Calculated properties

| Compound | Symmetry | System | Method | Result |
|---|---|---|---|---|
| CLYC (Cs2LiYCl6) | - | -0.8% [001] uniaxial strain | PBE | energy relative to the unstrained cell 0.113 meV/atom; uniaxial stress, positive in tension -0.124 GPa |
| cubic LaAlO3 | Pm-3m | -0.75% biaxial strain in the (001) plane | PBEsol | energy relative to the unstrained cell 1.688 meV/atom; mean in-plane stress, positive in tension -3.109 GPa |